Crystal	Space group	System	Method	Remark	Result
wurtzite aluminum nitride	P6₃mc, #186	Ge_Al-Zn_Al pair, charge -1, spin 1/2, about C1 symmetry, nucleus: N with 3 Al at 1.86 to 1.88 Å and 1 Ge at 1.99 Å, 1.99 Å from the atom with the most spin	DD-PBE0 on HSE06 geometries	this charge is never the stable one	a_iso(¹⁴N) 74.7 MHz; axial part b of the ¹⁴N hyperfine interaction (A∥ = a_iso + 2b) 6.33 MHz; ¹⁴N NQCC 1.28 MHz; N↑ − N↓ in the atom's Voronoi cell 0.145 electrons
m-zirconium oxide	-	Au_Zr, charge -2, spin 1/2, about C1 symmetry, nucleus: O with 2 Zr at 2.00 to 2.09 Å and 1 Au at 2.08 Å, 2.08 Å from the atom with the most spin	HSE06	-	principal component of A(¹⁷O) with the smallest absolute value -54.4 MHz; intermediate-magnitude principal value of the ¹⁷O hyperfine tensor -55.1 MHz; ¹⁷O principal hyperfine coupling constant (largest in magnitude) -108 MHz; core-polarisation term of the isotropic ¹⁷O HFCC 14.3 MHz
orthorhombic MgZnO₂ (Pmc2₁) doped with Sb at 3.12% of the Mg sites, i.e. 6.6×10²⁰ Sb per cm³	-	ordered alloy, periodically repeated neutral dopants, lattice constants fixed at the undoped r2SCAN values, no SOC	LAK on r²SCAN geometries	not checked against measurements	doping-induced energy shift of the bottom level of the split CB edge manifold -2.172 eV; lowest-sublevel spectral weight of the split conduction band minimum (CBM) 9 %; E(2nd-lowest split CBM level, doped) − E_CBM(undoped) 0.150 eV; Bloch spectral weight of the next-to-lowest level of the split CB edge 89 %
amorphous InGaZnO₄ (a-InGaZnO₄)	-	O atom (bonded to 3 Ga; 2.48 Å from the defect) at an O vacancy holding one H (charge -1; as H on metal; the missing O was bonded to 1 In, 2 Ga and 1 Zn; nearest metals Ga at 1.5 Å, Zn at 1.7 Å, In at 2.4 Å, Ga at 2.5 Å and Ga at 2.9 Å)	HSE06 on r²SCAN geometries	such values missed their lab check; a learned potential made the glass; it may ionize in a larger cell; metals trap two of the electrons, and in HSE06 such forms are almost never as stable as charge +1	electric quadrupole coupling constant C_Q of the O-17 nucleus 5.30 MHz
amorphous In-Zn oxide (In:Zn = 1:1)	-	In atom (bonded to 5 O; to 6 O without the defect; 2.32 Å from the defect) at an O vacancy (charge +2; the missing O was bonded to 2 In and 2 Zn; nearest metals Zn at 2.1 Å, Zn at 2.2 Å, In at 2.3 Å, In at 2.8 Å and In at 3.3 Å)	HSE06 on r²SCAN geometries	such values missed their lab check, which had only other elements; a learned potential made the glass	nuclear quadrupole interaction constant C_Q(¹¹⁵In) 149 MHz
tungsten carbide	P6̄m2, #187	WC-type, (0001)[21̄1̄0] shear, other stress components relaxed	RPBE	past the first instability in r2SCAN	Cauchy shear stress τ under 17.5% shear deformation 39.0 GPa; Cauchy shear stress τ under 21% shear deformation 41.0 GPa; Cauchy shear stress τ under 22.9% shear deformation 41.5 GPa; Cauchy shear stress τ under 24.5% shear deformation 41.2 GPa; Cauchy shear stress τ under 26.2% shear deformation 39.9 GPa; Cauchy shear stress τ under 28% shear deformation 37.5 GPa
amorphous oxide of In and Zn in the atomic ratio 2:1	-	O atom (bonded to 4 In at 2.13 to 2.48 Å), pristine structure from quench run 8	HSE06 on r²SCAN geometries	such values missed their lab check; a learned potential made the glass	electric quadrupole coupling constant C_Q of the O-17 nucleus 3.85 MHz
ionization equilibrium [In(CH₂N₅)(CH₃N₅)(OH)(H₂O)₃]⁺ ⇌ H⁺ + [In(CH₂N₅)₂(OH)(H₂O)₃] in aqueous media	-	ligand, in any protonation state: 5-aminotetrazolate	PBE0-D3(BJ)/SMD//B3LYP-D4 with 12 explicit outer waters	the same calculation in ωB97M-V/SMD missed its lab check; the method's mean absolute error on like measurements is 2.2 log units	pK_a at 25 °C 6.5
monoclinic arsenic(III) selenide	P2₁/c, #14	Pb_As, site 4e (3 × Se, mean bond length 2.43 Å)	HSE06	not checked against measurements	maximum stable charge state 1 e; lower end of the stable charge-state range -1 e
hexagonal lanthanum(III) oxide	-	Hf_La-V_La pair, q = -2, 4-fold coordinated O site, host O–La bond lengths 2.37–2.45 Å	r²SCAN	-	Bader atomic charge at a single La site (distance to defect centre: 5.9 Å) 2.07 e
(505̄1) twin–matrix interface in MoP (structure type WC)	-	-	r²SCAN + Landauer transport	this method missed its lab check on pure metals' clean boundaries; a lower structure may exist; may not be converged	specific resistance (resistance × area) 2.31 fΩ m²; average electron reflection coefficient 58.3 %; Landauer conductance per unit cross-sectional area 0.2527 ×10¹⁵ S/m²
N_O point defect close to the interface of amorphous Al₂O₃ on amorphous InGa₃Zn₂O₈	-	6.3 Å from interface 1 in a-InGa₃Zn₂O₈, coordinated by 1 Ga, 2 In and 1 Zn	HSE06	one site in one model; a metastable level; the glass itself may hold the carrier; includes a wider rearrangement of the stack; not converged with the cell's size; its depth differs with its charge; this method missed its lab check; includes rebonding	energy of the vertical +1 → +2 charge transition level measured from the valence band edge of amorphous InGa₃Zn₂O₈ 0.44 eV; energy gained by relaxing the defect in charge state +2 from the geometry of charge state +1 1.72 eV; configuration coordinate displacement ΔQ for the +2/+1 transition 15.6 amu^½ Å
AlCl₄ on the Al/Cu-terminated (101) facet of the θ phase of CuAl₂	-	-	rev-vdW-DF2	some starts fell apart, so it may be short-lived	net charge of the adsorbed species by Bader analysis -0.92 e; work function change upon adsorption at one adsorbate per 1.41 nm² 0.55 eV; maximum harmonic vibrational wavenumber of the adsorbate 558 1/cm
Mg diffusion in Ir (bulk)	-	-	r²SCAN	this method missed its lab check	vacancy-mediated migration barrier of substitutional Mg on Ir sites, as an Mg–vacancy pair 2.66 eV
a Si vacancy near the interface of SiO2 on the polar faces of 4H-SiC (model 3)	-	0.6 Å into the 4H-SiC from interface 1, the Si face, (0001), of 4H-SiC against SiO2, at a site bonded to 3 C + 1 O	TASK	one site in one model; the defect moves or rebonds away from this site; includes a wider rearrangement of the stack; the same calculation in HSE06 missed its lab check	0/-2 CTL referenced to the 4H-SiC VBM 1.60 eV
TiN(111) capped by a complete O layer occupying the sites the next N layer would take, one O in three bearing H	-	band of the rock of CH3 bonded to Si (mixed with the antisymmetric Si-C stretch of CH3 bonded to Si; the 2nd highest in wavenumber of 3 such; 2 modes per cell) at the reacting site after the step O-H* + SiMe3(NMe2) → O-SiMe3* + HNMe2, A_cell = 0.9 nm²	r²SCAN+rVV10	such values missed their lab check in r2SCAN+rVV10; an idealized termination; the product may have lower forms	intensity-weighted mean harmonic frequency 775 1/cm; harmonic wavenumber after deuteration (H → D) 637 1/cm
excess Ru atom in non-crystalline GeSe	-	lowest-energy site per supercell, averaged over supercells	r²SCAN	not checked against measurements; a learned potential made the glass; charge or spin leaves the guest in some cells; inside a band	ε(+4/+3) − Ev -0.19 eV; ε(+3/+2) − Ev -0.01 eV
SiBrI3 adsorbed on Mo/Si-terminated tetragonal MoSi2(110)	-	-	detailed balance with unit sticking on RPBE//rev-vdW-DF2	the same calculation in rev-vdW-DF2 missed its lab check on binding energies	base-10 logarithm of the desorption rate constant in s⁻¹ at 200 °C 2.7; base-10 logarithm of the desorption rate constant in s⁻¹ at 300 °C 5.2; base-10 logarithm of the desorption rate constant in s⁻¹ at 400 °C 6.9
bixbyite yttrium(III) oxide	-	N_O-V_Y pair, charge +1, spin 1/2, on the Y site with 6 O at a mean 2.28 Å, about C1 symmetry, nucleus: O with 4 Y at 2.27 to 2.33 Å, 3.84 Å from the atom with the most spin, mean of 2 alike	PBEsol on HSE06 geometries	-	isotropic ¹⁷O hyperfine constant A_iso -1.90 MHz; anisotropic ¹⁷O hyperfine coupling constant b (A∥ = a + 2b) -1.45 MHz; ¹⁷O quadrupole coupling constant -0.79 MHz; N↑ − N↓ in the atom's Voronoi cell 0.010 electrons
monoclinic (P21/c) ZrO2 with Sr on 3.12% of the cation sites and Ta on 6.25% of the cation sites	-	stress-free, one quasi-random Zr29Ta2SrO64 cell	HSE06 on r²SCAN+rVV10 geometries	not checked against measurements	energy referenced to the polar Pca21 structure -55.4 meV per formula unit
amorphous In-Ga-Zn oxide (In:Ga:Zn = 3:2:1)	-	In atom (with a share of the trapped electrons; neighbours O at 2.10, 2.16 and 2.22 Å; nearest metal In at 2.90 Å; 1.87 Å from the defect) at an O vacancy (charge 0; the missing O was bonded to 3 In; nearest metals In at 1.9 Å, In at 1.9 Å, In at 2.5 Å, In at 3.0 Å and Ga at 3.4 Å)	HSE06 ΔSCF on r²SCAN geometries	not checked against measurements; a learned potential made the glass	In 3d binding energy relative to the average for indium in the defect-free film -0.12 eV
amorphous oxide of In and Ga in the atomic ratio 1:5	-	Ga atom (with a share of the trapped electrons; neighbours O at 1.86, 1.88 and 1.91 Å; nearest metal Ga at 2.38 Å; 1.92 Å from the defect) at an O vacancy holding one H (charge -1; as H on metal; the missing O was bonded to 3 Ga; nearest metals Ga at 1.4 Å, Ga at 1.9 Å, Ga at 2.0 Å, Ga at 3.2 Å and Ga at 3.5 Å)	r²SCAN	a learned potential made the glass; metals trap two of the electrons, and in HSE06 such forms are almost never as stable as charge +1	change in s-orbital occupation in the atomic sphere relative to the same atom in the defect-free structure 0.13
perovskite SrTiO₃ with 4 Sr replaced by Ba in a supercell of 8 formula units	-	one quasi-random cell, (111) film at -2% biaxial strain, space group Cc	PBEsol	not checked against measurements; for one orientation of the dopants	strain energy relative to the unstrained cell 51.7 meV per formula unit; mean biaxial stress (negative if compressive) -7.3 GPa
bare Ge(100) p(2x2) slab with tilted dimers	-	one impact of a neutral 50 eV Ar atom, normal incidence, aimed at a point 0.1 Å from the middle of the widest gap between the top atoms, trajectory passing 1.88 Å from a Ge atom 1.6 Å below the top and 0.26 Å from a Ge atom 3.0 Å below the top, slab at 0 K, depth measured down from the host's highest atom, negative above it	r²SCAN molecular dynamics	one trajectory, not a mean	PE gain (t = 650.5 fs) 4.82 eV